Calculated properties

At the TPSS level, cubic Au1 Ca2 Pt1 (space group Fm-3m, cubic) shows a mean atomic volume of 22.3 Å3/atom.
At the r²SCAN level, cubic Pt1 Ti3 (space group Pm-3n, cubic) (at 1.5 GPa) shows a min. optical phonon freq. at Γ (imag. as negative) of 118.1 1/cm.